compound & method & remark & intra-adsorbate Hf–H bond length [Å] & longest Hf-Cl bond length in the adsorbate [Å] & intra-adsorbate Hf–N bond length [Å] \\
\hline
Hf(NH2)Cp2Cl2 adsorbed on Hf/N-terminated HfN(100) & rev-vdW-DF2 & an adsorbate's ring lies on the surface, and has nearly left its metal & 2.13 & 2.63 & 2.21 \\